Crystal, Symmetry, Functional, Result
Al2As5BIn2, "R3m, #160", PBEsol, isotropic shear modulus μ (Hill approximation) 32.10 GPa; VRH Young's modulus 83.29 GPa; C11 107.3 GPa; C12 47.63 GPa; C13 40.17 GPa; C33 150.5 GPa
Rh2NiInB (rhodium nickel indium boride), "P4/mmm, #123", PET-OMat-S (machine-learned potential), isotropic shear modulus μ (Hill approximation) 76.94 GPa; VRH Young's modulus 202.0 GPa; C11 344.4 GPa; C12 111.3 GPa; C13 102.0 GPa; C33 303.0 GPa
SbSc2Se, "Pnma, #62", PET-OMat-S (machine-learned potential), isotropic shear modulus μ (Hill approximation) 40.75 GPa; VRH Young's modulus 102.3 GPa; Voigt-Reuss-Hill Poisson ratio ν_VRH 0.256; longitudinal wave velocity of the polycrystalline aggregate 4.928 km/s; isotropic aggregate V_S 2.824 km/s; Debye temperature from elastic wave velocities 325.6 K
intermetallic FeNi4, "C2/m, #12", MEAM (force field), isotropic shear modulus μ (Hill approximation) 80.02 GPa; VRH Young's modulus 209.4 GPa; Voigt-Reuss-Hill Poisson ratio ν_VRH 0.308; longitudinal wave velocity of the polycrystalline aggregate 5.785 km/s; isotropic aggregate V_S 3.045 km/s; Debye temperature from elastic wave velocities 453.3 K
ordered LaAs0.5Sb0.125P0.375, "I4/mmm, #139", PET-MAD-S 1.6 (machine-learned potential), isotropic shear modulus μ (Hill approximation) 42.84 GPa; VRH Young's modulus 103.7 GPa; highest Gamma-point phonon wavenumber of the calculated cell 233.5 cm-1; ΔE_mix vs. P4/mmm La2AsSb and P4/mmm La2AsP 3.397 meV per atom; Voigt-Reuss-Hill Poisson ratio ν_VRH 0.210; longitudinal wave velocity of the polycrystalline aggregate 4.489 km/s
ordered BaGaAlSe2.5S1.5, "P1, #1", PBEsol, isotropic shear modulus μ (Hill approximation) 17.27 GPa; VRH Young's modulus 43.84 GPa; highest Gamma-point phonon wavenumber of the calculated cell 446.4 cm-1; ΔE_mix vs. P4/nbm BaGaAlS4 and P4/nbm BaGaAlSe4 5.494 meV per atom; Voigt-Reuss-Hill Poisson ratio ν_VRH 0.269; longitudinal wave velocity of the polycrystalline aggregate 3.593 km/s
Sr6HfO8 (strontium hafnium oxide), "Fm-3m, #225", PBEsol, isotropic shear modulus μ (Hill approximation) 59.20 GPa; VRH Young's modulus 146.8 GPa; C11 179.0 GPa; C12 51.53 GPa; C44 56.36 GPa; Voigt-Reuss-Hill Poisson ratio ν_VRH 0.240
Ge5Si6Sn, "P1, #1", MACE-MPA-0 (machine-learned potential), isotropic shear modulus μ (Hill approximation) 30.88 GPa; VRH Young's modulus 77.22 GPa; highest Gamma-point phonon wavenumber of the calculated cell 366.1 cm-1; Voigt-Reuss-Hill Poisson ratio ν_VRH 0.250; Vickers hardness (empirical model) 4.663 GPa; longitudinal wave velocity of the polycrystalline aggregate 4.606 km/s
CHf2N2Nb2, "Imm2, #44", PET-OMat-S (machine-learned potential), isotropic shear modulus μ (Hill approximation) 128.3 GPa; VRH Young's modulus 324.1 GPa; Voigt-Reuss-Hill Poisson ratio ν_VRH 0.263; longitudinal wave velocity of the polycrystalline aggregate 6.130 km/s; isotropic aggregate V_S 3.475 km/s; Debye temperature from elastic wave velocities 489.1 K
ordered AgFeRh4Al1.5Ga0.5, "I4/mmm, #139", PET-OMat-S (machine-learned potential), isotropic shear modulus μ (Hill approximation) 66.69 GPa; VRH Young's modulus 178.5 GPa; highest Gamma-point phonon wavenumber of the calculated cell 316.3 cm-1; ΔE_mix vs. P4/mmm AgFeRh4Al2 and P4/mmm AgFeRh4Ga2 4.415 meV per atom; Voigt-Reuss-Hill Poisson ratio ν_VRH 0.338; longitudinal wave velocity of the polycrystalline aggregate 5.359 km/s
intermetallic Ti2MnPd3Cd2, "Fmmm, #69", PET-OMat-S (machine-learned potential), isotropic shear modulus μ (Hill approximation) 31.93 GPa; VRH Young's modulus 85.42 GPa; highest Gamma-point phonon wavenumber of the calculated cell 228.6 cm-1; Voigt-Reuss-Hill Poisson ratio ν_VRH 0.338; longitudinal wave velocity of the polycrystalline aggregate 3.826 km/s; isotropic aggregate V_S 1.894 km/s
CaScB4 (calcium scandium boride), "P6/mmm, #191", PET-OMAD-S (machine-learned potential), isotropic shear modulus μ (Hill approximation) 125.4 GPa; VRH Young's modulus 292.0 GPa; C11 358.9 GPa; C12 52.50 GPa; C13 54.88 GPa; C33 272.3 GPa